First-principles data

the gas-phase dissociative ionization e⁻ + Ru(CO)4(OH2) → Ru(CO)4 + H2O⁺ + 2 e⁻; ωB97M-V//ωB97X-D3(BJ) (remark: not checked against measurements); 0 K thermochemical limit for the reaction: 12.80 eV
dissociative electron attachment to gas-phase SbH₂ yielding SbH⁻ + H; PBE0-D3(BJ)//ωB97X-D3(BJ) (remark: not checked against measurements); 0 K thermochemical limit for the reaction: 1.32 eV
gas-phase dissociative ionization e⁻ + HfF(NMe2) → Hf(NMe2) + F⁺ + 2 e⁻; CCSD(T)//ωB97X-D3(BJ) (remark: not checked against measurements); 0 K thermochemical limit for the reaction: 24.23 eV
the gas-phase dissociative ionization e⁻ + TeH(OMe) → TeH⁺ + OCH3 + 2 e⁻; CCSD(T)//ωB97X-D3(BJ) (remark: not checked against measurements); 0 K thermochemical limit for the reaction: 11.07 eV